Calculated properties

## amorphous SiO2 on amorphous InGaZnO4, In atom (bonded to 5 O at 2.08 to 2.20 Å; 3.4 Å from the defect's centre; 6.4 Å into the amorphous InGaZnO4 from the other interface) at an O vacancy with added 2 H (charge +4; 6.0 Å into the amorphous InGaZnO4 from the interface) in a stack
r²SCAN ΔSCF on HSE06 geometries results
remark: atoms' shifts narrowly missed their lab check; one small model of the interface; includes a wider rearrangement of the stack; an unsure alignment; the passivant doesn't stay bonded at the defect
core-level In 3d binding-energy shift (relative to the mean line inside the amorphous InGaZnO4 without the defect): 0.92 eV

## amorphous In-Ga-Zn-O (In:Ga:Zn = 4:1:1), In atom (neighbours O at 2.07, 2.14, 2.14, 2.17 and 2.26 Å; nearest metal In at 3.25 Å; 2.89 Å from the defect) at interstitial H (charge +1; as a hydroxyl; nearest metals Ga at 2.7 Å, In at 2.7 Å, In at 2.8 Å, In at 2.9 Å and In at 3.0 Å)
r²SCAN ΔSCF results
remark: not checked against measurements; a learned potential made the glass; includes a lasting rearrangement of the glass; without the cell's charged background, about 0.2 eV higher per unit of positive charge
core-level In 3d binding-energy shift (relative to its element's mean in the defect-free film): 0.61 eV

## a-In2O3, In atom (neighbours O at 2.05, 2.06, 2.19 and 2.45 Å; H at 1.83 Å; nearest metal In at 3.12 Å; 1.83 Å from the defect) at an O vacancy holding one H (charge +1; as H on metal; the missing O was bonded to 4 In; nearest metals In at 2.0 Å, In at 2.3 Å, In at 2.4 Å, In at 2.8 Å and In at 4.0 Å)
LAK ΔSCF on r²SCAN geometries results
remark: not checked against measurements; a learned potential made the glass; without the cell's charged background, about 0.2 eV higher per unit of positive charge
core-level In 3d binding-energy shift (relative to its element's mean in the defect-free film): 0.64 eV

## amorphous indium-zinc oxide (1:1 In:Zn), In atom (with a share of the trapped electrons; neighbours O at 2.07, 2.10 and 2.19 Å; nearest metal In at 2.92 Å; 1.41 Å from the defect) at an O vacancy (charge 0; the missing O was bonded to 4 In; nearest metals In at 1.4 Å, In at 2.0 Å, In at 2.4 Å, In at 2.5 Å and Zn at 3.3 Å)
r²SCAN ΔSCF results
remark: not checked against measurements; a learned potential made the glass
core-level In 3d binding-energy shift (relative to its element's mean in the defect-free film): 0.02 eV

## amorphous In-Ga-Zn-O (In:Ga:Zn = 1:2:1), In atom (with a share of the trapped electrons; neighbours O at 2.14, 2.25, 2.35, 2.54 and 2.54 Å; nearest metal Ga at 2.70 Å; 3.58 Å from the defect) at interstitial H (charge -1; as a hydroxyl; nearest metals Zn at 2.5 Å, Zn at 2.5 Å, Ga at 2.6 Å, Ga at 2.6 Å and Ga at 2.9 Å)
HSE06 ΔSCF on r²SCAN geometries results
remark: not checked against measurements; a learned potential made the glass; metals trap two of the electrons, and in HSE06 such forms are almost never as stable as charge +1; includes a lasting rearrangement of the glass; without the cell's charged background, about 0.2 eV higher per unit of positive charge
core-level In 3d binding-energy shift (relative to its element's mean in the defect-free film): -0.19 eV

## amorphous In-Ga-Zn oxide (In:Ga:Zn = 3:2:1), In atom (with a share of the trapped electrons; neighbours O at 2.16, 2.21 and 2.48 Å; nearest metal In at 2.97 Å; 3.63 Å from the defect) at an O vacancy holding one H (charge -1; as H on metal; the missing O was bonded to 1 In, 2 Ga and 1 Zn; nearest metals Ga at 1.8 Å, Ga at 2.2 Å, In at 2.5 Å, Ga at 3.0 Å and Zn at 3.2 Å)
r²SCAN ΔSCF results
remark: not checked against measurements; a learned potential made the glass; it may ionize in a larger cell; metals trap two of the electrons, and in HSE06 such forms are almost never as stable as charge +1; includes a lasting rearrangement of the glass; without the cell's charged background, about 0.2 eV higher per unit of positive charge
core-level In 3d binding-energy shift (relative to its element's mean in the defect-free film): -0.07 eV

## amorphous In-Ga-Zn-O (In:Ga:Zn = 2:1:1), In atom (neighbours O at 2.08, 2.11, 2.12, 2.13 and 2.17 Å; nearest metal Zn at 2.96 Å; 2.32 Å from the defect) at an O vacancy (charge +2; the missing O was bonded to 2 In and 1 Ga; nearest metals In at 2.0 Å, In at 2.3 Å, Ga at 2.5 Å, In at 3.1 Å and In at 3.4 Å)
r²SCAN ΔSCF results
remark: not checked against measurements; a learned potential made the glass; includes a lasting rearrangement of the glass; without the cell's charged background, about 0.2 eV higher per unit of positive charge
core-level In 3d binding-energy shift (relative to its element's mean in the defect-free film): 0.17 eV

## amorphous indium-gallium oxide (1:1 In:Ga), In atom (with a share of the trapped electrons; neighbours O at 2.06, 2.15 and 2.15 Å; nearest metal Ga at 2.57 Å; 1.32 Å from the defect) at an O vacancy (charge 0; the missing O was bonded to 1 In and 2 Ga; nearest metals In at 1.3 Å, Ga at 1.6 Å, In at 3.5 Å, Ga at 3.5 Å and Ga at 3.5 Å)
LAK ΔSCF on r²SCAN geometries results
remark: not checked against measurements; a learned potential made the glass; includes a lasting rearrangement of the glass
core-level In 3d binding-energy shift (relative to its element's mean in the defect-free film): -0.09 eV

## amorphous In-Ga-Zn-O (In:Ga:Zn = 5:1:3), nearest metal to an H on metal at an O vacancy holding one H (charge +1)
r²SCAN ΔSCF results
remark: not checked against measurements; a learned potential made the glass; without the cell's charged background, about 0.2 eV higher per unit of positive charge; some sites aren't minima in HSE06; some sites include a lasting rearrangement of the glass
core-level In 3d binding-energy shift (relative to its element's mean in the defect-free film, mean over 7 sites where that is In): 0.24 eV
core-level In 3d binding-energy shift (relative to its element's mean in the defect-free film, lowest of 7 sites where that is In): -0.05 eV
core-level In 3d binding-energy shift (relative to its element's mean in the defect-free film, highest of 7 sites where that is In): 0.80 eV
core-level In 3d binding-energy shift (relative to its element's mean in the defect-free film, mean over the 4 sites where it's bonded to 5 O and 1 H): 0.16 eV

## amorphous In-Ga-Zn-O (In:Ga:Zn = 1:1:2), In atom (neighbours O at 2.06, 2.08, 2.09, 2.19 and 2.41 Å; nearest metal Ga at 2.88 Å), defect-free quenched configuration #8
HSE06 ΔSCF on r²SCAN geometries results
remark: not checked against measurements; a learned potential made the glass
core-level In 3d binding-energy shift (relative to its element's mean in the defect-free film): 0.27 eV

## amorphous In-Ga-Zn-O (In:Ga:Zn = 5:1:6), In atom (with a share of the trapped electrons; neighbours O at 2.11, 2.12 and 2.23 Å; H at 1.80 Å; nearest metal In at 2.99 Å; 1.53 Å from the defect) at an O vacancy holding one H (charge -1; as H on metal; the missing O was bonded to 4 In; nearest metals In at 1.5 Å, In at 2.1 Å, In at 2.2 Å, In at 2.5 Å and Zn at 3.7 Å)
r²SCAN ΔSCF results
remark: not checked against measurements; a learned potential made the glass; it may ionize in a larger cell; metals trap two of the electrons, and in HSE06 such forms are almost never as stable as charge +1; without the cell's charged background, about 0.2 eV higher per unit of positive charge
core-level In 3d binding-energy shift (relative to its element's mean in the defect-free film): -0.56 eV

## amorphous indium-zinc oxide (5:1 In:Zn), In atom (neighbours O at 2.03, 2.06, 2.12, 2.23 and 2.40 Å; nearest metal In at 3.27 Å; 2.74 Å from the defect) at interstitial H (charge +1; as a hydroxyl; nearest metals In at 2.5 Å, In at 2.6 Å, In at 2.7 Å, In at 2.8 Å and In at 3.2 Å)
HSE06 ΔSCF on r²SCAN geometries results
remark: not checked against measurements; a learned potential made the glass; without the cell's charged background, about 0.2 eV higher per unit of positive charge
core-level In 3d binding-energy shift (relative to its element's mean in the defect-free film): 0.44 eV

## amorphous In-Ga-Zn oxide (In:Ga:Zn = 3:1:1), In atom (with a share of the trapped electrons; neighbours O at 2.13, 2.20 and 2.30 Å; nearest metal In at 2.93 Å; 3.19 Å from the defect) at interstitial H (charge -1; as a hydroxyl; nearest metals Ga at 2.6 Å, Ga at 2.7 Å, In at 2.7 Å, In at 2.8 Å and In at 3.2 Å)
HSE06 ΔSCF on r²SCAN geometries results
remark: not checked against measurements; a learned potential made the glass; metals trap two of the electrons, and in HSE06 such forms are almost never as stable as charge +1; without the cell's charged background, about 0.2 eV higher per unit of positive charge
core-level In 3d binding-energy shift (relative to its element's mean in the defect-free film): -0.13 eV

## amorphous In-Ga-Zn-O (In:Ga:Zn = 10:1:1), In atom (with a share of the trapped electrons; neighbours O at 2.13, 2.14, 2.15 and 2.33 Å; nearest metal In at 2.74 Å; 4.39 Å from the defect) at interstitial H (charge -1; as a hydroxyl; nearest metals Ga at 2.4 Å, In at 2.6 Å, In at 2.7 Å, In at 2.7 Å and In at 3.2 Å)
r²SCAN ΔSCF results
remark: not checked against measurements; a learned potential made the glass; metals trap two of the electrons, and in HSE06 such forms are almost never as stable as charge +1; includes a lasting rearrangement of the glass; without the cell's charged background, about 0.2 eV higher per unit of positive charge
core-level In 3d binding-energy shift (relative to its element's mean in the defect-free film): -0.31 eV

## amorphous In-Ga-Zn oxide (In:Ga:Zn = 2:3:1), In atom (neighbours O at 2.09, 2.16, 2.18, 2.18, 2.19 and 2.48 Å; nearest metal Ga at 3.12 Å), defect-free, quenched sample 7
HSE06 ΔSCF on r²SCAN geometries results
remark: not checked against measurements; a learned potential made the glass
core-level In 3d binding-energy shift (relative to its element's mean in the defect-free film): 0.10 eV

## a-Al2O3-coated a-InGaZn4O7, In atom (bonded to 6 O at 2.13 to 2.31 Å; bonded to the added O; 0.7 Å into the amorphous InGaZn4O7 from the interface) at interstitial O (charge 0; 1.4 Å into the amorphous Al2O3 from the interface) in a stack
HSE06 ΔSCF results
remark: atoms' shifts narrowly missed their lab check; one small model of the interface; includes a wider rearrangement of the stack; atoms move off their sites
core-level In 3d binding-energy shift (relative to the mean line inside the amorphous InGaZn4O7 without the defect): 0.38 eV

## amorphous In-Zn oxide (In:Zn = 2:1), In atom (with a share of the trapped electrons; neighbours O at 2.13, 2.13, 2.15 and 2.53 Å; nearest metal In at 2.84 Å; 2.26 Å from the defect) at an O vacancy holding one H (charge -1; as H on metal; the missing O was bonded to 4 In; nearest metals In at 2.0 Å, In at 2.2 Å, In at 2.3 Å, In at 2.6 Å and Zn at 3.5 Å)
HSE06 ΔSCF on r²SCAN geometries results
remark: not checked against measurements; a learned potential made the glass; it may ionize in a larger cell; metals trap two of the electrons, and in HSE06 such forms are almost never as stable as charge +1; without the cell's charged background, about 0.2 eV higher per unit of positive charge
core-level In 3d binding-energy shift (relative to its element's mean in the defect-free film): -0.34 eV

## amorphous In-Ga-Zn-O (In:Ga:Zn = 1:4:1), In atom (with a share of the trapped electrons; neighbours O at 2.08, 2.17 and 2.19 Å; nearest metal Ga at 2.67 Å; 1.57 Å from the defect) at an O vacancy (charge 0; the missing O was bonded to 1 In, 1 Ga and 1 Zn; nearest metals Ga at 1.5 Å, In at 1.6 Å, Zn at 2.2 Å, Ga at 3.3 Å and Ga at 3.6 Å)
HSE06 ΔSCF on r²SCAN geometries results
remark: not checked against measurements; a learned potential made the glass
core-level In 3d binding-energy shift (relative to its element's mean in the defect-free film): 0.09 eV

## a-HfO2-coated a-In2O3, In atom (bonded to 4 O at 2.06 to 2.17 Å; 2.6 Å from the defect's centre; 3.0 Å into the amorphous In2O3 from the interface) at an O vacancy with 2 N in place of 2 O beside it (charge +2; 0.6 Å into the amorphous In2O3 from the interface) in a stack
r²SCAN ΔSCF on HSE06 geometries results
remark: atoms' shifts narrowly missed their lab check; one small model of the interface; includes a wider rearrangement of the stack
core-level In 3d binding-energy shift (relative to the same atom without the defect): 0.74 eV

## amorphous In-Ga oxide (In:Ga = 2:1), In atom (neighbours O at 2.08, 2.09, 2.14 and 2.19 Å; H at 1.83 Å; nearest metal In at 3.29 Å; 1.83 Å from the defect) at two interstitial H from a split H2 (charge 0; as one H on metal and a hydroxyl; the metals nearest to either H are In at 1.8 Å, Ga at 2.6 Å, In at 2.7 Å, In at 2.7 Å and In at 2.8 Å)
r²SCAN ΔSCF results
remark: not checked against measurements; a learned potential made the glass
core-level In 3d binding-energy shift (relative to its element's mean in the defect-free film): -0.10 eV

## amorphous indium-gallium oxide (3:1 In:Ga), In atom (with a share of the trapped electrons; neighbours O at 2.07, 2.13, 2.15 and 2.45 Å; nearest metal In at 2.91 Å; 2.76 Å from the defect) at interstitial H (charge -1; as a hydroxyl; nearest metals Ga at 2.7 Å, Ga at 2.7 Å, In at 2.8 Å, In at 2.8 Å and Ga at 3.2 Å)
HSE06 ΔSCF on r²SCAN geometries results
remark: not checked against measurements; a learned potential made the glass; metals trap two of the electrons, and in HSE06 such forms are almost never as stable as charge +1; includes a lasting rearrangement of the glass; without the cell's charged background, about 0.2 eV higher per unit of positive charge
core-level In 3d binding-energy shift (relative to its element's mean in the defect-free film): -0.30 eV

## amorphous indium-gallium oxide (1:5 In:Ga), In atom (with a share of the trapped electrons; neighbours O at 2.10, 2.12, 2.15 and 2.24 Å; nearest metal Ga at 2.62 Å; 5.06 Å from the defect) at interstitial H (charge -1; as a hydroxyl; nearest metals In at 2.5 Å, Ga at 2.6 Å, Ga at 2.6 Å, In at 3.0 Å and Ga at 3.2 Å)
r²SCAN ΔSCF results
remark: not checked against measurements; a learned potential made the glass; metals trap two of the electrons, and in HSE06 such forms are almost never as stable as charge +1; without the cell's charged background, about 0.2 eV higher per unit of positive charge
core-level In 3d binding-energy shift (relative to its element's mean in the defect-free film): -0.61 eV